Computed values

PBEsol on HSE06 geometries predicts that O_C-Si_C in 4H-CSi (P6_3mc) (4H polytype, C(h) and C(k) sites, q = +1, S = 1/2, symmetry ~Cs) (remark: this charge is never the stable one) has a net unpaired spin on all carbon atoms combined of 0.22 electrons, a net unpaired spin on all oxygen atoms combined of 0.10 electrons and a net unpaired spin on all silicon atoms combined of 0.68 electrons.